DFT results

MS-PBEl run on Al7Ru [Fmmm, orthorhombic] (remark: doubtful: the average over energy may be far from the value at the Fermi level itself, and can even change the other way) finished: density of states within about 0.2 eV of the Fermi energy = 0.370 states/eV per atom
optB88-vdW run on Ir2Zr2La [I4/mmm, tetragonal], pressurized to 1 GPa finished: density of states within about 0.2 eV of the Fermi energy = 0.757 states/eV per atom
OFR2 run on CaIr2C2 [Fddd] finished: density of states within about 0.2 eV of the Fermi energy = 0.413 states/eV per atom
DFT (PBEsol) run on In2Te [R-3m], at 6 GPa finished: density of states within about 0.2 eV of the Fermi energy = 0.333 states/eV per atom
HSE06 hybrid DFT run on Nb2W5Ta [I4/mmm, tetragonal] finished: density of states within about 0.2 eV of the Fermi energy = 0.445 states/eV per atom
rMS-RPBEl run on Al3PtRh2 [P4/mmm, tetragonal] finished: density of states within about 0.2 eV of the Fermi energy = 0.425 states/eV per atom
rSCAN run on TiTaGe2Si2 [C2, monoclinic], in the unit cell of ZrTiGe2Si2 finished: density of states within about 0.2 eV of the Fermi energy = 0.329 states/eV per atom
HSE06 hybrid DFT run on Al3CuNiIr [P4mm, tetragonal] finished: density of states within about 0.2 eV of the Fermi energy = 0.137 states/eV per atom
AM05 run on Cu4Nb [I4/m, tetragonal] finished: density of states within about 0.2 eV of the Fermi energy = 0.665 states/eV per atom
vdW-DF2 run on Rh6TiW [P-6m2, hexagonal] finished: density of states within about 0.2 eV of the Fermi energy = 0.721 states/eV per atom
vdW-DF3-opt2 run on PtRu [P4/mmm, tetragonal], applied [100]–[001] shear of +5.4% finished: density of states within about 0.2 eV of the Fermi energy = 1.405 states/eV per atom, average Fermi velocity = 4.611 10⁵ m/s, elastic strain energy = 28.28 meV/atom, shear component of the stress tensor = 11.28 GPa
DFT (PBEsol) run on RuTaZr [I4mm, tetragonal] finished: density of states within about 0.2 eV of the Fermi energy = 0.402 states/eV per atom, average Fermi velocity = 5.682 10⁵ m/s, Hill-averaged shear modulus GH = 92.41 GPa, polycrystalline Young's modulus (Hill) = 240.0 GPa, elastic tensor component C11 = 351.5 GPa, elastic tensor component C12 = 127.2 GPa
DFT-LDA run on Al2Ga3N4P [R3m, rhombohedral] finished: density of states within about 0.2 eV of the Fermi energy = 0.066 states/eV per atom
r2SCAN meta-GGA run on AlCu2Ti [P6_3/mmc, hexagonal] finished: density of states within about 0.2 eV of the Fermi energy = 0.402 states/eV per atom
r2SCAN meta-GGA run on In3Au2Sb [R3m, rhombohedral] finished: density of states within about 0.2 eV of the Fermi energy = 0.353 states/eV per atom, direction-averaged ωp = 5.842 eV, ωp (basal plane) = 5.782 eV, c-axis Drude plasma frequency = 5.960 eV, direction-averaged ρλ = 14.49 10⁻¹⁶ Ω m², bulk resistivity × MFP, basal plane = 14.70 10⁻¹⁶ Ω m²
HSE06 hybrid DFT run on W2VTa3C3 [P3m1, trigonal] finished: density of states within about 0.2 eV of the Fermi energy = 0.308 states/eV per atom
DFT-LDA run on GeSn4C [Cm, monoclinic], pressurized to 1.5 GPa finished: density of states within about 0.2 eV of the Fermi energy = 0.140 states/eV per atom
DFT (PBEsol) run on Cu2Nb [I4/mmm, tetragonal] finished: density of states within about 0.2 eV of the Fermi energy = 0.760 states/eV per atom, Hill-averaged shear modulus GH = 61.80 GPa, polycrystalline Young's modulus (Hill) = 165.8 GPa, elastic tensor component C11 = 235.5 GPa, elastic tensor component C12 = 133.1 GPa, elastic tensor component C13 = 152.3 GPa
OFR2 run on Ag5Sr [F-43m, cubic], pressurized to 1 GPa (remark: doubtful) finished: density of states within about 0.2 eV of the Fermi energy = 0.497 states/eV per atom
r2SCAN meta-GGA run on Ga3Y [Pm-3m, cubic] finished: density of states within about 0.2 eV of the Fermi energy = 0.384 states/eV per atom, average Fermi velocity = 8.054 10⁵ m/s, direction-averaged ωp = 7.271 eV, direction-averaged ρλ = 9.306 10⁻¹⁶ Ω m²
r2SCAN meta-GGA run on Sn2NiAgPd [P3m1, trigonal] finished: density of states within about 0.2 eV of the Fermi energy = 0.316 states/eV per atom
WC run on Fe3Cd2Si [R-3m, rhombohedral], (0001) plane strained biaxially by +2.4% finished: density of states within about 0.2 eV of the Fermi energy = 0.868 states/eV per atom, spin polarisation in the vicinity of the Fermi level = -56.47 %, maximum local spin moment = 2.191 μB
HISS run on TaMo2TiSi4 [Pmm2, orthorhombic], [010] axis strained uniaxially by -3% finished: density of states within about 0.2 eV of the Fermi energy = 0.338 states/eV per atom, elastic strain energy = 11.53 meV/atom, stress along the uniaxial loading direction (positive for tension) = -6.261 GPa
HSE06 hybrid DFT run on TaSi [Pnma], +1% uniaxial strain along [001], other dimensions held finished: density of states within about 0.2 eV of the Fermi energy = 0.404 states/eV per atom, elastic strain energy = 2.077 meV/atom, stress along the uniaxial loading direction (positive for tension) = 4.325 GPa
HSEsol run on TaNbCu3Al3 [P4mm], +3% biaxial strain in the (001) plane finished: density of states within about 0.2 eV of the Fermi energy = 0.374 states/eV per atom, elastic strain energy = 17.40 meV/atom, ⟨σ∥⟩ (tension positive) = 5.782 GPa
vdW-DF3-opt1 run on bismuth-I finished: density of states within about 0.2 eV of the Fermi energy = 0.113 states/eV per atom
r2SCAN meta-GGA run on AlZnMg [Cmcm, orthorhombic] finished: density of states within about 0.2 eV of the Fermi energy = 0.317 states/eV per atom, direction-averaged ωp = 7.753 eV, direction-averaged ρλ = 9.690 10⁻¹⁶ Ω m²
HSE06 hybrid DFT run on RuNb5 [P4/mmm, tetragonal], [100] axis strained uniaxially by -0.8% finished: density of states within about 0.2 eV of the Fermi energy = 0.662 states/eV per atom, elastic strain energy = 0.713 meV/atom, stress along the uniaxial loading direction (positive for tension) = -1.354 GPa
DFT (PBEsol) run on AlCuNiTi [F-43m, cubic], (001) plane strained biaxially by -0.5% finished: density of states within about 0.2 eV of the Fermi energy = 0.510 states/eV per atom, average Fermi velocity = 3.140 10⁵ m/s, elastic strain energy = 0.321 meV/atom, ⟨σ∥⟩ (tension positive) = -0.789 GPa
DFT (PBEsol) run on GaLi2 [Cmcm, orthorhombic], [010] axis strained uniaxially by -1% finished: density of states within about 0.2 eV of the Fermi energy = 0.235 states/eV per atom, elastic strain energy = 0.198 meV/atom, stress along the uniaxial loading direction (positive for tension) = -0.494 GPa
BEEF-vdW run on NbTaW2C4 [Pmmm, orthorhombic], in the unit cell of Ti2TaNbC4 finished: density of states within about 0.2 eV of the Fermi energy = 0.421 states/eV per atom
optB88-vdW run on Al2ScPd3 [P4/mmm] finished: density of states within about 0.2 eV of the Fermi energy = 0.470 states/eV per atom